{"compound": "tetragonal Cr1 Ti4", "space_group": "I4/m, No. 87", "method": "OFR2", "D(E) averaged from about 0.2 eV below to about 0.2 eV above EF [states/eV per atom]": 1.361}
{"compound": "tetragonal In2 Ti3 V1", "space_group": "P4/mmm, No. 123", "system": "P = 10 GPa", "method": "SOGGA11", "D(E) averaged from about 0.2 eV below to about 0.2 eV above EF [states/eV per atom]": 0.763}
{"compound": "orthorhombic B1 Ni1", "space_group": "Cmcm, No. 63", "system": "shear strain of +2.25% between the [100] and [010] directions", "method": "rSCAN", "D(E) averaged from about 0.2 eV below to about 0.2 eV above EF [states/eV per atom]": 0.273, "avg. Fermi velocity vF [10⁵ m/s]": 4.806}
{"compound": "rhombohedral Ge2 Y3", "space_group": "R-3m, No. 166", "method": "HSE06+D3(BJ)", "D(E) averaged from about 0.2 eV below to about 0.2 eV above EF [states/eV per atom]": 0.912, "elastic tensor component C11 [GPa]": 81.04, "elastic tensor component C12 [GPa]": 26.94, "elastic tensor component C13 [GPa]": 24.17, "elastic tensor component C33 [GPa]": 26.94, "elastic tensor component C44 [GPa]": -2.42}